DFT results

PdAg₂F₅ in C2/c by SevenNet-l3i5+D3(BJ) (machine-learned potential) => polycrystalline shear modulus in the Voigt-Reuss-Hill approximation 11.17 GPa, modulus of elasticity (Hill average) 31.59 GPa, VRH Poisson's ratio 0.414, polycrystalline P-wave velocity 3.596 km/s, transverse acoustic velocity v_T in polycrystalline form 1.374 km/s, Debye temperature derived from elastic moduli 189.7 K
Ta₃TiCu₆Ga₂ in Cm by PET-OMat-S (machine-learned potential) => polycrystalline shear modulus in the Voigt-Reuss-Hill approximation 54.33 GPa, modulus of elasticity (Hill average) 144.0 GPa, highest Γ-point phonon frequency of the simulation cell 255.2 cm^-1, ΔH_mix relative to Ti₂Cu₃Ga (Cmmm) and Ta₂Cu₃Ga (Cmmm) 6.099 meV per atom, VRH Poisson's ratio 0.325, polycrystalline P-wave velocity 4.460 km/s
MgTa₂Se₄ in Pnnm by PET-MAD-S 1.6+D3(BJ) (machine-learned potential) => polycrystalline shear modulus in the Voigt-Reuss-Hill approximation 52.99 GPa, modulus of elasticity (Hill average) 130.2 GPa, highest Γ-point phonon frequency of the simulation cell 318.9 cm^-1, VRH Poisson's ratio 0.228, polycrystalline P-wave velocity 4.270 km/s, transverse acoustic velocity v_T in polycrystalline form 2.534 km/s
LaY₂Fe₉ in R3̄m by MACE-MPA-0 (machine-learned potential) => polycrystalline shear modulus in the Voigt-Reuss-Hill approximation 48.03 GPa, modulus of elasticity (Hill average) 125.5 GPa, C11 160.8 GPa, C12 71.08 GPa, C13 80.03 GPa, C33 193.5 GPa